| compound | symmetry | system | theory | calculated electronic gap between occupied and empty levels [eV] |
|---|---|---|---|---|
| trigonal CsRbCdHgSb₂ | #156 | point defect Va_{Rb}[0], periodic cell with 24 atoms | AM05 | 0.000 |